PET-OMat-S (machine-learned potential) gives As2 Co1 Rh1 [Pmn21, no. 31] (remark: without LO-TO splitting) an ω_max(Γ) of 284 cm-1.
rVV10 gives C2H6Hg2O6S2 [C2/c, no. 15] (remark: without LO-TO splitting) an ω_max(Γ) of 3089 cm-1.
MACE-MPA-0+D3(BJ) (machine-learned potential) predicts that CaSe2O5 [C2/c] (remark: without LO-TO splitting) has an ω_max(Γ) of 830 cm-1.
PET-OMat-S+D3(BJ) (machine-learned potential) predicts that NiLi2Mn2O6 [R3] (remark: without LO-TO splitting) has an ω_max(Γ) of 603 cm-1.
PET-OMat-S (machine-learned potential) gives Cu1 Ni1 Pt2 Sc4 [R-3m, no. 166] (remark: without LO-TO splitting) an ω_max(Γ) of 248 cm-1.
SevenNet-l3i5 (machine-learned potential) gives Cd7BeS7Se [R3m] (remark: without LO-TO splitting) an ω_max(Γ) of 550 cm-1.
rev-vdW-DF2 gives Pb2SeBr2 [R-3m] (remark: without LO-TO splitting) an ω_max(Γ) of 138 cm-1.
HSE06+D3(BJ) predicts that Br1 C5 Cl2 I2 N1 [P21/c, no. 14] (remark: without LO-TO splitting) has an ω_max(Γ) of 1554 cm-1.